Calculations on Sc3B2H4 (R-3m) with DFT-PBE yield a total magnetic moment per atom of 0.0 μ_B/atom.
Calculations on Rb2LiAlF6 (R3) with DFT-HSE06 yield a theoretical energy gap of 8.3 eV.
Calculations on LiLaBi2 (P4/nmm) with r2SCAN+rVV10 yield a total magnetic moment per atom of 0.0 μ_B/atom.
Calculations on Sc2TiCrC4 (Immm) with DFT-r2SCAN yield a theoretical energy gap of 0.0 eV.